Computed values

When Ag (Fm-3m) is calculated with LDA, the incompressibility is 139 GPa. Measurements on it find a bulk modulus of 101 GPa.